Simulation summary

- the reaction [CH3][N]1[SiH]2[N]([CH3])[C]12[CH3]* → cyclo[C(CH3)N(CH3)SiHN(CH3)]* on Ir(111): harmonic transition-state theory on RPBE//rev-vdW-DF2 (remark: it probably has a faster way to split; further bonds break past the saddle) lg(k$_{rev}$/s⁻¹) at 300 °C 5.9, log10 γ at 300 °C, γ = reaction probability per gas-surface collision 0.0
- splitting of CH$_3$OH* into CH$_3$* and OH* on the (110) face of molybdenum with preadsorbed fluorine at 7.1 × 10¹⁴ cm⁻², 1.12 nm² cell: harmonic transition-state theory on RPBE//rev-vdW-DF2 (remark: the layer rearranges into a higher form than its reference, and a lower one may exist; the barrier may be too high, as the path starts above the reactants' lowest state) log10 of the reverse rate constant in s⁻¹ at 300 °C, per site at unit coverages -4.1